We ran r²SCAN on La2CdO [Cmcm] and found that its shear modulus is 31 GPa and its Young's modulus is 81 GPa.